DFT results

reaction 8 AlH3(N(CH3)3)(g) + TaBr5(g) → Al3Ta(s) + 5 AlH2Br(g) + 8 N(CH3)3(g) + 7 H2(g)
functional: RPBE//rev-vdW-DF2
remark: this method missed its lab check, putting depositions too far uphill
electronic energy of reaction: -0.23 eV
ΔrG at 200 °C, pi = 1 bar for every gas: -7.94 eV
ΔrG at 300 °C, pi = 1 bar for every gas: -9.39 eV
ΔrG at 400 °C, pi = 1 bar for every gas: -10.85 eV

monoclinic HfO2(010) between W(110) electrodes with 5.6 more O per nm², O atom (bonded to 3 Hf at 2.04 to 2.12 Å; 2.8 Å from the defect's centre; 4.5 Å into the monoclinic HfO2(010) from the electrode's outer plane) at Cl on O's site (2.1 Å into the monoclinic HfO2(010) from the electrode's outer plane) in a stack
functional: PBEsol ΔSCF on r2SCAN geometries
remark: atoms' shifts narrowly missed their lab check; one small model of the interface; includes a wider rearrangement of the stack; atoms move off their sites; the oxide's binding energies are probably too high
BE(O 1s) from the Fermi level after calibration against a single measured line: 531.08 eV